Computed values

PBEsol+D3 gives a 2D sheet of SnHgSe2 (bilayer, 0° twist, Se atop Sn) a calculated energy gap of 0.00 eV.
DFT-LDA gives magnesium sesquicarbide (C2/m, monoclinic) a calculated energy gap of 1.57 eV.